DFT-PBEsol predicts that intermetallic Sr2CuIn3 (space group Cm) has a resistivity at 300 K of 56.7 μΩ cm. r2SCAN+rVV10 predicts that ordered CaI0.5Cl1.5 (space group Cm) has a volume of 31.5 Å³ per atom. DFT-HSE06 gives Ba3SSe2 (space group P-3m1) a calculated band gap of 2.87 eV. BEEF-vdW gives Ta2CoAl3 (space group R-3m) an elastic constant C33 of 342.1 GPa, an elastic constant C44 of 119.0 GPa, a Poisson's ratio (Hill average) of 0.229, a longitudinal speed of sound in a polycrystal of 5.916 km/s, a transverse speed of sound in a polycrystal of 3.506 km/s and an elastic Debye temperature of 470.9 K. SCAN+rVV10 gives titanium rhodium arsenide (TiRhAs) (space group F-43m) a mean electron mass of 0.60 electron masses. DFT-PBEsol predicts that tantalum germanide (TaGe2) (space group Fddd) has a lowest optical phonon at the zone centre (negative if imaginary) of 95.19 cm⁻¹. DFT (LDA) gives potassium mercury oxide (K6Hg3O) (space group C2/m) an energy of formation of -0.50 eV per atom. DFT-PBEsol predicts that HgPbCl6 (space group R-3) (on the lattice of HgSnCl6) (remark: without LO-TO splitting) has a top optical phonon of 263 cm⁻¹. MACE-MPA-0 (machine-learned potential) predicts that lanthanum bismuth antimonide (La2BiSb2) (space group Immm) has a volume of 32.4 Å³ per atom. DFT-PBEsol gives strontium aluminum oxide (SrAl2O4) (space group C2) ((010) plane strained biaxially by -1.5%) a static permittivity of 13.0. PET-OMat-S (machine-learned potential) predicts that calcium magnesium antimonide (CaMgSb) (space group I4/mmm) has an elastic constant C44 of 24.00 GPa, a Poisson's ratio (Hill average) of 0.223, a longitudinal speed of sound in a polycrystal of 4.579 km/s, a transverse speed of sound in a polycrystal of 2.736 km/s and an elastic Debye temperature of 300.6 K. DFT-PBEsol gives HgSnSeTe (space group P3m1) a density of 6.683 g/cm³, a mean distance to the nearest neighbour of 2.860 Å, a lattice constant a of 4.974 Å, a lattice constant c of 18.30 Å and a mean distance from the Sn site to its 4 nearest neighbours of 2.891 Å. SOGGA predicts that Zr4PdZn (space group P4/mmm) has an energy of formation of -0.35 eV per atom. MS-B86bl predicts that intermetallic Pd2PtAl (space group P4/mmm) has a calculated band gap of 0.00 eV. HISS predicts that zirconium tantalum carbide (ZrTa2C) (space group Cmmm) ((001) plane strained biaxially by +2%) (remark: without LO-TO splitting) has a top optical phonon of 768 cm⁻¹. HSEsol predicts that tungsten nitride (W3N) (space group P6_322) has a volume of 12.9 Å³ per atom. vdW-DF2 gives Ba2LuPO6 (space group Fm-3m) a mean electron mass of 0.39 electron masses. SevenNet-l3i5 (machine-learned potential) gives Ga4PAsSb2 (space group Pmm2) an energy of formation of -0.23 eV per atom. DFT-PBEsol gives Hf2N2S (space group I4/mmm) a volume of 19.7 Å³ per atom. vdW-DF-C09 predicts that BaMnSO (space group P21/m) (on the lattice of BaCoSO) has a net moment of 0.00 μB per atom. DFT-HSE06 predicts that intermetallic YCuSn (space group P6_3mc) (lattice parameters set to ZrCuSn values) (remark: without LO-TO splitting) has a top optical phonon of 246 cm⁻¹. DFT (LDA) gives barium scandium antimonide (BaScSb) (space group P4/nmm) (remark: doubtful: the average over energy may be far from the value at the Fermi level itself, and can even change the other way) a density of states within about 0.4 eV of the Fermi level of 1.364 states/eV per atom. r2SCAN+SOC predicts that copper oxide (Cu3O) (space group P-31m) has a density of states within about 0.2 eV of the Fermi level of 0.210 states/eV per atom. DFT-PBEsol gives HfSi3C4 (space group Amm2) (lattice parameters set to TiSi3C4 values) a lowest optical phonon at the zone centre (negative if imaginary) of 123.8 cm⁻¹. DFT (LDA) gives barium oxide (Ba2O) (space group P4/nmm) a volume of 37.2 Å³ per atom. DFT-PBEsol predicts that yttrium indium nitride (Y5InN6) (space group P2/m) ((010) plane strained biaxially by +1.6%) (remark: without LO-TO splitting) has a top optical phonon of 551 cm⁻¹. r2SCAN-L predicts that HfNb3CN3 (space group Pm-3m) has a calculated band gap of 0.00 eV. DFT-r2SCAN gives LiHgSBr (space group P3m1) (remark: doubtful: two programs disagree under PBEsol) a volume of 26.1 Å³ per atom. DFT-HSE06 gives MnAu5 (space group Cmmm) (on the lattice of MnPd5) a density of states within about 0.2 eV of the Fermi level of 0.265 states/eV per atom, a spin polarisation near the Fermi level of -10.13 % and a largest spin moment on one atom of 4.442 μB. MACE-MPA-0 (machine-learned potential) predicts that intermetallic NiAuIn (space group Imma) (+2% [010] uniaxial strain) (remark: without LO-TO splitting) has a top optical phonon of 210 cm⁻¹. DFT-HSE06 gives InGa3AsSb3 (space group Cm) (under an applied pressure of 1.5 GPa) a density of states within about 0.2 eV of the Fermi level of 0.342 states/eV per atom. DFT-r2SCAN predicts that wurtzite AlSb ((0001) plane strained biaxially by -2.25%) has a strain normal to the (0001) plane of 1.031 %.